tetragonal BaMg2PdGa (P4/mmm) by r2SCAN meta-GGA → absorption of a small sphere in water (400 to 700 nm) 15 μm²/μm³, absorption of a small sphere in water (700 to 1350 nm) 6.5 μm²/μm³
V8Al4C3N (P-3m1) by r2SCAN meta-GGA → absorption of a small sphere in water (400 to 700 nm) 11 μm²/μm³, absorption of a small sphere in water (700 to 1350 nm) 6.7 μm²/μm³
Ca2Au2GaAl3 (Cm) by r2SCAN meta-GGA → elastic constant (C44) 73.7 GPa, elastic constant (C55) 49.5 GPa, elastic constant (C66) 41.6 GPa, elastic constant (C15) 0.5 GPa, elastic constant (C25) 1.4 GPa, elastic constant (C35) 0.8 GPa
Rb2NaMnF6 (I4/mmm) by r2SCAN+U shifted to the HSE06 gap → onset of direct absorption at 1 per μm 3.60 eV, calculated onset above band gap 0.08 eV, onset of direct absorption at 10 per μm 6.95 eV, direct absorption at 589 nm 0.00 per μm, efficiency of an ideal solar cell 0.5 μm thick by direct absorption 0.7 %
La2Sc2O (P4/mmm) by r2SCAN meta-GGA → formation energy -1.3 eV per atom
orthorhombic C5H5NO5S (P212121) by r2SCAN+rVV10 → electrons per atom (filled shells, N 2p) 3.5, band centre from the valence band top (filled shells, N 2p) -3.40 eV, electrons per atom (filled shells, S 3p) 1.3, band centre from the valence band top (filled shells, S 3p) -6.45 eV
hexagonal La3MgAlSe7 (P63) by HSE06 hybrid DFT → calculated least direct gap 3.16 eV, calculated band gap with spin-orbit coupling 2.73 eV, calculated least direct gap with spin-orbit coupling 3.04 eV
rhombohedral Cs6PbBr8 (R-3) by HSE06 hybrid DFT → calculated band gap 5.0 eV